{"formula": "Mo₂C on a CdS(000-1) substrate", "xc": "r2SCAN", "interface energy per unit area [J/m2]": 1.31}
{"formula": "Cd on AlP(110)", "xc": "r2SCAN", "interface energy per unit area [J/m2]": 0.907}
{"formula": "Gd3Si5 on Si(110), with segregated Sr", "xc": "r2SCAN", "interface energy per unit area [J/m2]": 0.595}
{"formula": "K on an InAs(001) substrate", "xc": "r2SCAN", "interface energy per unit area [J/m2]": -0.410}
{"formula": "CoAl on a ZnSe(110) substrate", "xc": "r2SCAN", "interface energy per unit area [J/m2]": 1.30}
{"formula": "Cu on AlSb(001)", "xc": "r2SCAN", "interface energy per unit area [J/m2]": 0.825}
{"formula": "Li on ZnTe(001)", "xc": "r2SCAN", "interface energy per unit area [J/m2]": -3.26}
{"formula": "ZrSi on SiGe(110)", "xc": "r2SCAN", "interface energy per unit area [J/m2]": 1.29}
{"formula": "GdSi on a Si(001) substrate, with Te segregation", "xc": "r2SCAN", "interface energy per unit area [J/m2]": 0.743}
{"formula": "Ag on a Ge(111) substrate", "xc": "r2SCAN", "interface energy per unit area [J/m2]": 0.603}
{"formula": "Pd₂Ge on a Ge(111) substrate", "xc": "r2SCAN", "interface energy per unit area [J/m2]": 0.756}
{"formula": "Ca on a ZnSe(110) substrate", "xc": "r2SCAN", "interface energy per unit area [J/m2]": -4.57}
{"formula": "NiSi on a Si(110) substrate, with Se segregation", "xc": "r2SCAN", "interface energy per unit area [J/m2]": 1.19}
{"formula": "Hf on an AlSb(110) substrate", "xc": "r2SCAN", "interface energy per unit area [J/m2]": 0.352}
{"formula": "CaSi on Si(110)", "xc": "r2SCAN", "interface energy per unit area [J/m2]": 0.565}
{"formula": "ZrB2 on CdSe(000-1)", "xc": "r2SCAN", "interface energy per unit area [J/m2]": 0.604}